First-principles data

According to DFT-r2SCAN, a free-standing 1.17 nm thick (010) film of NiSi [Pnma] (7 atomic layers) has a density of states at the Fermi level of 0.314 states/(eV atom). According to DFT-r2SCAN, a suspended (111)-oriented film, 0.56 nm in thickness, of PtAl [P213, no. 198] (8 atomic layers thick, inequivalent surfaces, Pt termination on top, cleaved 0.87 Å above the next Al plane) has a density of states at the Fermi level of 0.368 states/(eV atom). At the LDA on PBEsol geometries level, randomly distributed V vacancies in VSi2 [P6222, no. 180] (defect-to-lattice-site ratio 3.2:100, corresponding to 10% of the vanadium positions) shows a density of states at the Fermi level of 0.42 states/(eV atom). At the LDA on PBEsol geometries level, randomly distributed Ti vacancies in TiN [Fm-3m, no. 225] (defect-to-lattice-site ratio 2.9:100, corresponding to 6% of the titanium positions) shows a density of states at the Fermi level of 0.37 states/(eV atom).